DFT results

With DFT-PBEsol, we obtain for cubic Cr2CoGe (F-43m) (remark: doubtful) a N(E) within ~0.2 eV of EF of 0.980 states/eV per atom, an average Fermi velocity of 1.576 10⁵ m/s, an electron spin polarization in an energy window around EF of 85.13 %, a Hill-averaged shear modulus GH of 67.98 GPa, a Hill Young's modulus EH of 183.4 GPa and a C11 of 264.2 GPa. Calculations on a (110)-oriented surface of monoclinic Ba5Bi2O2 (C2/m) (film thickness 10.3 Å) with HSE12 yield a theoretical band-gap energy of 1.04 eV. Calculations on neutral antisite Zn on the Sn sublattice (9-fold site) in rhombohedral Co2ZnSn4 (R-3m) (28-atom host supercell) with DFT-r2SCAN yield a N(E) within ~0.4 eV of EF of 0.566 states/eV per atom. With rev-vdW-DF2, we obtain for monoclinic ZrHf2Se5S (Cm) a compression modulus of 34 GPa. Calculations on tetragonal TiIrRh2 (P4/mmm) with DFT-r2SCAN (remark: doubtful) yield an energy of mixing ΔE_mix (reference states: TiIr3 and TiRh3, both in space group Pm-3m) of -3.513 meV per atom. With SG4, we obtain for the (11-20) surface of NiBiTe (P3m1) (12.0 Å film) a N(E) within ~0.2 eV of EF of 0.437 states/eV per atom. With DFT (LDA), we obtain for a (11-20)-oriented surface of hexagonal LiSrP (P-6m2) (film thickness 10.6 Å) (remark: doubtful: it includes the strain energy of another functional's geometry) a γ_surf of 0.96 J/m². Calculations on monoclinic Pt3TeSe5 (Cm) with HSE06+D3(BJ) yield a theoretical band-gap energy of 0.00 eV. Calculations on an Au-on-Ir substitution (4-fold site) in tetragonal Mg2Ir5GaB2 (P4/mbm) (1-in-20 replacement) with SevenNet-0 (machine-learned potential) yield a substitution energy E_sub of 0.97 eV. Calculations on W substituting for Mo (site 1 of 2) in Hg2Mo2O7 (P-1) (1 in 8) with r2SCAN+rVV10+SOC (remark: doubtful: it includes the strain energy of another functional's geometry) yield a substitution energy E_sub of -0.73 eV. With DFT-HSE06, we obtain for the (100) surface of Co2Pt2Ni3 (C2/m) (8.0 Å film) a theoretical band-gap energy of 0.00 eV. Calculations on a (10-10) film of Nb2CoAl3 (about 13 Å thick (on the ordered crystal's own axes), with Ru for the outermost Al) with DFT-HSE06 yield a theoretical band-gap energy of 0.00 eV.